First-principles data

Calculations on C substituting for N (site 2 of 4) in HfTi2N3 (space group P2/m) (16.7% C) with DFT-PBE yield a length of lattice vector a of 5.360 Å, a unit-cell edge length b of 3.108 Å, a cell length c of 7.575 Å, an average distance from the impurity site to the 6 nearest atoms of 2.203 Å and a ΔV/V (per-atom volumes) of 1.081 %. Calculations on AgCuZn (space group Imma, no. 74) with optB88-vdW yield a DOS near EF (about ±0.4 eV) of 0.326 states/eV per atom. Calculations on Ba4Ti2PtO10 (space group Cmce, no. 64) with DFT-r2SCAN (remark: doubtful: it includes the strain energy of another functional's geometry) yield a formation enthalpy of -2.89 eV per atom. With DFT (LDA), we obtain for a Cu dopant on a Cd site (Cu_Cd) (site 2 of 3) in ordered Hg0.5Cd0.5S (space group Cm, no. 8) (site fraction 1/9) (remark: doubtful) a total spin moment ms of the cell of 0.299 μB and a largest on-site spin moment of 0.097 μB. Calculations on B2 CoTi with DFT-PBE yield an average volume per atom of 13.3 Å3/atom. Calculations on a (110) thin film of CdO (~9 Å thick, outermost Cd replaced by Ni) with DFT-r2SCAN yield a magnetic moment per atom of 0.40 μ_B/atom. With PBE+D3(BJ), we obtain for a (10-10) slab of wurtzite CdSe (space group P6_3mc, no. 186) (slab thickness = 11.2 Å) a calculated Eg of 1.20 eV. When CdSe (P63mc) is measured, the band gap is 1.75 eV (n-type). Calculations on MoSeTe (space group P6_3mc, no. 186) with GLLB-SC yield a me* of 0.54 m₀. With WC, we obtain for In2GaAsP2 (space group Cc, no. 9) (remark: doubtful: it includes the strain energy of another functional's geometry) an enthalpy of mixing ΔH_mix from the Cmc21 end members Ga3AsP2 and In3AsP2 of 4.254 meV per atom. Calculations on a (100) film of NaFeAs (about 14 Å thick (on the ordered crystal's own axes)) with DFT-PBE (remark: doubtful) yield a DOS near EF (about ±0.2 eV) of 0.859 states/eV per atom. Calculations on the (10-10) surface of TiMoN2 (space group P-3m1) (7.3 Å film) with DFT-PBE (remark: doubtful: it includes the strain energy of another functional's geometry) yield a surface energy σ of 2.01 J m⁻². With DFT-r2SCAN, we obtain for a (001) slab of YP (space group Fm-3m, no. 225) (slab thickness = 11.2 Å) a DOS near EF (about ±0.2 eV) of 0.037 states/eV per atom.